Simulation summary

HSE06 run on ordered Sn0.5Ge1.5C [P3m1], at 7.5 GPa finished: density of states within about 0.2 eV of the Fermi energy = 0.125 states/eV per atom